Calculations on CuIr<sub>2</sub>Ba [R3m] with PBEsol yield a volume of 22.2 Å³/atom.
With r²SCAN, we obtain for TiMo5Sb2 [P-4m2] a resistivity from phonons at 300 K (in the basal plane) of 19.09 μΩ cm, a resistivity from phonons at 300 K (along c) of 25.98 μΩ cm, an electron-phonon coupling constant λ of 0.500 and an electrons' mean free path at 300 K of 5.631 nm.
With HSEsol+SOC, we obtain for RuMo<sub>3</sub> [Immm] (constrained to the Nb<sub>3</sub>Ru lattice) a density of states within about 0.2 eV of the Fermi level of 0.718 states/eV per atom and a mean Fermi velocity of 4.990 10⁵ m/s.
Calculations on NiAgCu3 [Imm2] (-3% biaxial strain in the (001) plane) with r2SCAN+rVV10 yield a calculated band gap of 0.00 eV.
With r²SCAN, we obtain for pyrite-type OsO<sub>2</sub> a density of states within about 0.4 eV of the Fermi level of 0.496 states/eV per atom, a shear modulus (Hill average) of 167.3 GPa, a Young's modulus (Hill average) of 431.5 GPa, an elastic constant C11 of 522.9 GPa, an elastic constant C12 of 251.4 GPa and an elastic constant C44 of 192.4 GPa.
With HSE06, we obtain for Ga2Se3 [Cm] an energy of formation of -0.70 eV/atom. As measured, Ga2Se3 (phase not stated) has a formation enthalpy of -405.85 kJ/mol (298 K).
With r²SCAN, we obtain for CdIn5 [P4/mmm] a density of states within about 0.2 eV of the Fermi level of 0.434 states/eV per atom.
Calculations on Zn<sub>2</sub>MgSr [R3m] with r2SCAN+D3(BJ) yield a volume of 24.7 Å³/atom.
With PBEsol, we obtain for HgZn<sub>3</sub>Ba<sub>4</sub>As<sub>4</sub> [P1] (constrained to the Ca<sub>4</sub>Zn<sub>3</sub>HgAs<sub>4</sub> lattice) a lowest optical phonon at the zone centre (negative if imaginary) of 38.15 cm⁻¹.
Calculations on Cd2SnSiP4 [I-4] with r2SCAN+SOC yield a mean electron mass of 0.14 m_e.
With PBEsol, we obtain for In<sub>2</sub>ZnS<sub>2</sub>TeSe [P1] a volume of 26.6 Å³/atom.
Calculations on MgRbH<sub>2</sub>F [P4/mmm] with LDA yield a volume of 12.7 Å³/atom.